r2SCAN ΔSCF run on amorphous ternary oxide containing gallium and zinc in a mole ratio of 1 to 2, Ga atom (with a share of the trapped electrons; neighbours O at 1.92, 1.92 and 1.97 Å; nearest metal Zn at 2.57 Å; 1.65 Å from the defect) at an O vacancy (charge 0; the missing O was bonded to 1 Ga and 3 Zn; nearest metals Zn at 1.5 Å, Ga at 1.7 Å, Zn at 2.0 Å, Zn at 3.1 Å and Zn at 3.2 Å) (remark: not checked against measurements; a learned potential made the glass) finished: ΔBE(Ga 2p) relative to the Ga mean in the defect-free film = -0.47 eV
r2SCAN ΔSCF run on amorphous phase of In-Ga-Zn-O with 2:3:1 cation stoichiometry, Ga atom (with a share of the trapped electrons; neighbours O at 1.83, 1.87 and 1.90 Å; nearest metal Ga at 2.59 Å; 1.48 Å from the defect) at an O vacancy (charge 0; the missing O was bonded to 1 In and 2 Ga; nearest metals Ga at 1.5 Å, Ga at 1.5 Å, In at 2.3 Å, Ga at 2.7 Å and Ga at 3.5 Å) (remark: not checked against measurements; a learned potential made the glass) finished: ΔBE(Ga 2p) relative to the Ga mean in the defect-free film = -0.38 eV
r2SCAN ΔSCF on HSE06 geometries run on amorphous InGaZn4O7 capped with amorphous HfO2, Ga atom (bonded to 3 O at 1.83 to 1.92 Å and 1 N at 1.91 Å; bonded to the added N; 0.5 Å into the amorphous InGaZn4O7 from the interface) at an O vacancy with added NH (charge 0; 1.2 Å into the amorphous InGaZn4O7 from the interface) in a stack (remark: atoms' shifts narrowly missed their lab check; one small model of the interface) finished: Ga 2p chemical shift from the average binding energy in the bulk-like region of the amorphous InGaZn4O7 in the absence of the defect = -0.35 eV
HSE06 ΔSCF on r2SCAN geometries run on amorphous InGaZnO4 of low density (4.75 g/cm³), Ga atom (neighbours O at 1.88, 1.92, 2.00 and 2.01 Å; H at 1.68 Å; nearest metal Zn at 2.77 Å; 1.68 Å from the defect) at interstitial H (charge -1; as H on metal; nearest metals Ga at 1.7 Å, Zn at 1.8 Å, Ga at 3.1 Å, In at 3.4 Å and In at 3.5 Å) (remark: not checked against measurements; a learned potential made the glass; usually not the lowest form at this charge; without the cell's charged background, about 0.2 eV higher per unit of positive charge) finished: ΔBE(Ga 2p) relative to the Ga mean in the defect-free film = -0.36 eV
HSE06 ΔSCF on r2SCAN geometries run on amorphous ternary oxide containing indium and gallium in a mole ratio of 1 to 1, Ga atom (neighbours O at 1.82, 1.88, 1.94, 2.00 and 2.01 Å; nearest metal Ga at 2.99 Å; 2.38 Å from the defect) at interstitial H (charge +1; as a hydroxyl; nearest metals Ga at 2.4 Å, Ga at 2.5 Å, In at 2.5 Å, In at 2.6 Å and Ga at 3.1 Å) (remark: not checked against measurements; a learned potential made the glass; without the cell's charged background, about 0.2 eV higher per unit of positive charge) finished: ΔBE(Ga 2p) relative to the Ga mean in the defect-free film = 0.10 eV
HSE06 ΔSCF on r2SCAN geometries run on amorphous phase of In-Ga-Zn-O with 1:1:2 cation stoichiometry, Ga atom (neighbours O at 1.79, 1.84, 1.92 and 1.95 Å; nearest metal Zn at 2.73 Å; 2.45 Å from the defect) at interstitial H (charge +1; as a hydroxyl; nearest metals Ga at 2.5 Å, Zn at 2.6 Å, Zn at 2.6 Å, Ga at 2.7 Å and In at 2.7 Å) (remark: not checked against measurements; a learned potential made the glass; without the cell's charged background, about 0.2 eV higher per unit of positive charge) finished: ΔBE(Ga 2p) relative to the Ga mean in the defect-free film = 0.15 eV
HSE06 ΔSCF on r2SCAN geometries run on amorphous ternary oxide containing indium and gallium in a mole ratio of 1 to 2, Ga atom (with a share of the trapped electrons; neighbours O at 1.89, 1.92 and 1.94 Å; nearest metal Ga at 2.72 Å; 1.59 Å from the defect) at an O vacancy (charge 0; the missing O was bonded to 1 In and 2 Ga; nearest metals Ga at 1.6 Å, Ga at 1.7 Å, In at 2.2 Å, In at 3.3 Å and Ga at 3.5 Å) (remark: not checked against measurements; a learned potential made the glass) finished: ΔBE(Ga 2p) relative to the Ga mean in the defect-free film = -0.87 eV
PBEsol ΔSCF on r2SCAN geometries run on CuAu-I ordered GaInAs2, Ga vacancy (V_Ga), In and Ga in alternate (001) planes (the real alloy is mostly random), charge -3, atom: Ga with 4 As at 2.42 to 2.52 Å, 4.1 Å from the defect (remark: such values missed their lab check, which had only other elements; one k-point can split like atoms by about 0.3 eV) finished: change in gallium 2p binding energy from its perfect-crystal value = -0.75 eV
HSE06 ΔSCF on r2SCAN geometries run on amorphous In-Ga oxide (In:Ga = 1:5), Ga atom (neighbours O at 1.79, 1.88 and 2.00 Å; H at 1.53 Å; nearest metal Ga at 3.01 Å; 1.53 Å from the defect) at an O vacancy holding one H (charge +1; as H on metal; the missing O was bonded to 3 Ga; nearest metals Ga at 2.0 Å, Ga at 2.2 Å, Ga at 2.7 Å, Ga at 3.0 Å and Ga at 3.3 Å) (remark: not checked against measurements; a learned potential made the glass; includes a lasting rearrangement of the glass; without the cell's charged background, about 0.2 eV higher per unit of positive charge) finished: ΔBE(Ga 2p) relative to the Ga mean in the defect-free film = -0.33 eV
r2SCAN ΔSCF run on amorphous In-Ga-Zn oxide (In:Ga:Zn = 1:3:2), Ga atom (neighbours O at 1.79, 1.81, 1.88 and 1.98 Å; nearest metal Ga at 2.90 Å; 2.81 Å from the defect) at interstitial H (charge +1; as a hydroxyl; nearest metals Zn at 2.4 Å, Zn at 2.5 Å, In at 2.6 Å, Ga at 2.6 Å and In at 2.7 Å) (remark: not checked against measurements; a learned potential made the glass; without the cell's charged background, about 0.2 eV higher per unit of positive charge) finished: ΔBE(Ga 2p) relative to the Ga mean in the defect-free film = 0.26 eV
LAK ΔSCF on r2SCAN geometries run on amorphous phase of In-Ga-Zn-O with 4:1:1 cation stoichiometry, Ga atom (neighbours O at 1.87, 1.90, 1.92 and 2.01 Å; H at 1.78 Å; nearest metal Ga at 3.13 Å; 1.78 Å from the defect) at an O vacancy holding one H (charge -1; as H on metal; the missing O was bonded to 1 In and 2 Ga; nearest metals Zn at 1.7 Å, In at 1.8 Å, In at 2.3 Å, In at 2.4 Å and Ga at 3.5 Å) (remark: not checked against measurements; a learned potential made the glass; metals trap two of the electrons, and in HSE06 such forms are almost never as stable as charge +1; without the cell's charged background, about 0.2 eV higher per unit of positive charge) finished: ΔBE(Ga 2p) relative to the Ga mean in the defect-free film = -0.12 eV
r2SCAN ΔSCF on HSE06 geometries run on pseudomorphic Al0.25Ga0.75N/GaN(0001), Ga atom (bonded to 3 N at 1.86 to 1.87 Å; 2.4 Å from the defect's centre; 1.7 Å into the GaN from the interface at the N face (000-1) of GaN) at an N vacancy (charge +3; 0.9 Å into the GaN from the interface at the N face (000-1) of GaN) in a stack (remark: atoms' shifts narrowly missed their lab check; one small model of the interface; the alloy is an ordered stand-in) finished: Ga 2p CLS vs. the mean BE in the defect-free GaN interior = 1.72 eV
r2SCAN ΔSCF run on amorphous ternary oxide containing gallium and zinc in a mole ratio of 5 to 1, Ga atom (neighbours O at 1.87, 1.89, 1.92, 2.05 and 2.18 Å; nearest metal Zn at 3.08 Å; 2.62 Å from the defect) at interstitial H (charge +1; as a hydroxyl; nearest metals Ga at 2.4 Å, Zn at 2.4 Å, Ga at 2.6 Å, Ga at 3.1 Å and Ga at 3.2 Å) (remark: not checked against measurements; a learned potential made the glass; without the cell's charged background, about 0.2 eV higher per unit of positive charge) finished: ΔBE(Ga 2p) relative to the Ga mean in the defect-free film = 0.46 eV
HSE06 ΔSCF on r2SCAN geometries run on wurtzite GaN [P63mc, #186], Au substitutional on Ga (Au_Ga), charge -2, atom: Ga with 4 N at 1.87 to 1.98 Å, 3.2 Å from the defect (remark: such values missed their lab check, which had only other elements) finished: change in gallium 2p binding energy from its perfect-crystal value = -0.99 eV
r2SCAN ΔSCF run on amorphous phase of In-Ga-Zn-O with 2:1:3 cation stoichiometry, Ga atom (neighbours O at 1.83, 1.85 and 1.85 Å; H at 1.68 Å; nearest metal In at 3.04 Å; 1.68 Å from the defect) at an O vacancy holding one H (charge +1; as H on metal; the missing O was bonded to 1 In, 1 Ga and 2 Zn; nearest metals Ga at 1.8 Å, Zn at 2.0 Å, Zn at 2.4 Å, In at 2.6 Å and Zn at 3.5 Å) (remark: not checked against measurements; a learned potential made the glass; without the cell's charged background, about 0.2 eV higher per unit of positive charge) finished: ΔBE(Ga 2p) relative to the Ga mean in the defect-free film = 0.34 eV
PBEsol ΔSCF on r2SCAN geometries run on monoclinic Ga2O3, N–N defect pair (N_O–N_O), charge +2, on the O site with 3 Ga at 1.84 to 1.94 Å, atom: Ga with 3 O at 1.81 to 1.84 Å and 1 N at 1.99 Å, 2.0 Å from the defect (remark: such values missed their lab check, which had only other elements) finished: Ga 2p core-level shift relative to the same site in the perfect crystal = 0.71 eV, Ga 2p BE shift referenced to the mean over Ga sites in the pristine host = 0.78 eV
PBEsol ΔSCF on HSE06 geometries run on Al0.25Ga0.75N with Si3N4 films on its polar faces, Ga atom (bonded to 1 H at 1.61 Å and 3 N at 1.96 to 1.98 Å; 0.6 Å into the Al0.25Ga0.75N from the interface at the metal face (0001) of Al0.25Ga0.75N) in a stack (remark: atoms' shifts narrowly missed their lab check; one small model of the interface) finished: gallium 2p binding energy minus its average over the interior of the Al0.25Ga0.75N = -0.09 eV, initial-state ΔBE(Ga 2p) vs. mean line in the Al0.25Ga0.75N interior = -0.03 eV, final-state screening component of the Ga 2p XPS shift from the mean line in the bulk-like region of the Al0.25Ga0.75N = -0.06 eV
r2SCAN ΔSCF run on amorphous In-Ga-Zn oxide (In:Ga:Zn = 2:2:1), Ga atom (with a share of the trapped electrons; neighbours O at 1.83, 1.93 and 2.08 Å; nearest metal In at 2.61 Å; 4.43 Å from the defect) at interstitial H (charge -1; as a hydroxyl; nearest metals Ga at 2.3 Å, In at 2.6 Å, In at 2.7 Å, Ga at 2.7 Å and In at 2.9 Å) (remark: not checked against measurements; a learned potential made the glass; the structure isn't a minimum in HSE06; metals trap two of the electrons, and in HSE06 such forms are almost never as stable as charge +1; without the cell's charged background, about 0.2 eV higher per unit of positive charge) finished: ΔBE(Ga 2p) relative to the Ga mean in the defect-free film = -0.42 eV
PBEsol ΔSCF on r2SCAN geometries run on zinc-blende GaAs, F substitutional on As (F_As), charge 0, atom: Ga with 4 As at 2.43 to 2.47 Å, 4.8 Å from the defect (remark: such values missed their lab check, which had only other elements; one k-point can split like atoms by about 0.3 eV) finished: change in gallium 2p binding energy from its perfect-crystal value = -0.13 eV
r2SCAN ΔSCF run on amorphous phase of In-Ga-Zn-O with 1:4:1 cation stoichiometry, Ga atom (with a share of the trapped electrons; neighbours O at 1.96, 1.96 and 1.96 Å; nearest metal In at 2.67 Å; 1.53 Å from the defect) at an O vacancy holding one H (charge -1; as H on metal; the missing O was bonded to 1 In and 2 Ga; nearest metals Ga at 1.5 Å, In at 1.6 Å, Ga at 2.3 Å, Ga at 3.3 Å and Zn at 3.6 Å) (remark: not checked against measurements; a learned potential made the glass; metals trap two of the electrons, and in HSE06 such forms are almost never as stable as charge +1; without the cell's charged background, about 0.2 eV higher per unit of positive charge) finished: ΔBE(Ga 2p) relative to the Ga mean in the defect-free film = 0.17 eV
r2SCAN ΔSCF run on amorphous ternary oxide containing gallium and zinc in a mole ratio of 1 to 1, metal with a share of the trapped electrons at an O vacancy (charge 0) (remark: not checked against measurements; a learned potential made the glass) finished: mean Ga 2p core-level binding-energy shift over 10 Ga sites (relative to the Ga mean in the defect-free film) = -0.43 eV, lowest Ga 2p chemical shift from the mean gallium binding energy in the defect-free film (10 sites where the atom is gallium) = -0.66 eV, Ga 2p core-level binding energy shift relative to the Ga average in the defect-free film (maximum over 10 sites where the atom is Ga) = -0.10 eV, 1σ scatter in ΔEB(Ga 2p) over 10 sites where the atom is Ga = 0.16 eV, mean Zn 2p core-level binding-energy shift over 5 Zn sites (relative to the Zn mean in the defect-free film) = 0.09 eV, lowest Zn 2p chemical shift from the mean zinc binding energy in the defect-free film (5 sites where the atom is zinc) = -0.22 eV
LAK ΔSCF on r2SCAN geometries run on amorphous phase of In-Ga-Zn-O with 1:1:4 cation stoichiometry, Ga atom (neighbours O at 1.84, 1.88 and 1.93 Å; H at 1.59 Å; nearest metal Zn at 3.02 Å; 1.59 Å from the defect) at interstitial H (charge -1; as H on metal; nearest metals Ga at 1.6 Å, In at 2.2 Å, Zn at 2.5 Å, In at 3.4 Å and Ga at 3.5 Å) (remark: not checked against measurements; a learned potential made the glass; usually not the lowest form at this charge; includes a lasting rearrangement of the glass; without the cell's charged background, about 0.2 eV higher per unit of positive charge) finished: ΔBE(Ga 2p) relative to the Ga mean in the defect-free film = 0.34 eV
LAK ΔSCF on r2SCAN geometries run on amorphous In-Ga-Zn oxide (In:Ga:Zn = 1:2:1), nearest metal to an H on metal at an O vacancy holding one H (charge +1) (remark: not checked against measurements; a learned potential made the glass; without the cell's charged background, about 0.2 eV higher per unit of positive charge; some sites include a lasting rearrangement of the glass) finished: mean Ga 2p core-level binding-energy shift over 8 Ga sites (relative to the Ga mean in the defect-free film) = 0.00 eV, lowest Ga 2p chemical shift from the mean gallium binding energy in the defect-free film (8 sites where the atom is gallium) = -0.30 eV, Ga 2p core-level binding energy shift relative to the Ga average in the defect-free film (maximum over 8 sites where the atom is Ga) = 0.21 eV
LAK ΔSCF on r2SCAN geometries run on amorphous phase of In-Ga-Zn-O with 4:2:3 cation stoichiometry, Ga atom (with a share of the trapped electrons; neighbours O at 1.82, 1.84 and 1.90 Å; nearest metal In at 2.90 Å; 1.59 Å from the defect) at an O vacancy (charge 0; the missing O was bonded to 2 In and 1 Ga; nearest metals Ga at 1.6 Å, In at 1.8 Å, In at 1.9 Å, In at 3.1 Å and Ga at 3.3 Å) (remark: not checked against measurements; a learned potential made the glass) finished: ΔBE(Ga 2p) relative to the Ga mean in the defect-free film = -0.08 eV
HSE06 ΔSCF on r2SCAN geometries run on amorphous phase of In-Ga-Zn-O with 3:1:2 cation stoichiometry, nearest metal to an H on metal at interstitial H (charge -1) (remark: not checked against measurements; a learned potential made the glass; without the cell's charged background, about 0.2 eV higher per unit of positive charge; some sites aren't minima in HSE06; some sites include a lasting rearrangement of the glass; most sites probably have a lower form) finished: mean Ga 2p core-level binding-energy shift over 4 Ga sites (relative to the Ga mean in the defect-free film) = -0.10 eV, lowest Ga 2p chemical shift from the mean gallium binding energy in the defect-free film (4 sites where the atom is gallium) = -0.36 eV, Ga 2p core-level binding energy shift relative to the Ga average in the defect-free film (maximum over 4 sites where the atom is Ga) = 0.21 eV, mean Zn 2p core-level binding-energy shift over 10 Zn sites (relative to the Zn mean in the defect-free film) = 0.01 eV, lowest Zn 2p chemical shift from the mean zinc binding energy in the defect-free film (10 sites where the atom is zinc) = -0.42 eV, Zn 2p core-level binding energy shift relative to the Zn average in the defect-free film (maximum over 10 sites where the atom is Zn) = 0.55 eV
LAK ΔSCF on r2SCAN geometries run on amorphous phase of In-Ga-Zn-O with 2:1:2 cation stoichiometry, Ga atom (neighbours O at 1.82, 1.91, 1.95, 1.95 and 2.25 Å; nearest metal Zn at 2.98 Å), melt-quench model no. 2, without defects (remark: not checked against measurements; a learned potential made the glass) finished: ΔBE(Ga 2p) relative to the Ga mean in the defect-free film = 0.09 eV
HSE06 ΔSCF on r2SCAN geometries run on HfZrO4 [Pc], Ga on Hf's site next to a vacancy of O, polar orthorhombic phase, Hf and Zr in alternate (001) planes, charge -1, on the O site with 2 Hf at 2.04 to 2.14 Å and 1 Zr at 2.17 Å, atom: Ga with 3 O at 2.00 to 2.28 Å, part of the defect (remark: such values missed their lab check, which had only other elements) finished: Ga 2p XPS chemical shift vs. Ga on the Hf site (q = -1) = -0.56 eV
r2SCAN ΔSCF on HSE06 geometries run on SiO2 on the polar faces of GaN, Ga atom (bonded to 3 O at 1.81 to 1.90 Å and 1 N at 2.03 Å; 5.4 Å from the defect's centre; 1.2 Å into the amorphous SiO2 from the interface at the N face (000-1) of GaN) at interstitial H (charge +1; 2.4 Å into the amorphous SiO2 from the interface at the N face (000-1) of GaN) in a stack (remark: atoms' shifts narrowly missed their lab check; one small model of the interface; includes this model's interface dipole) finished: Ga 2p CLS vs. the mean BE in the defect-free GaN interior = 0.87 eV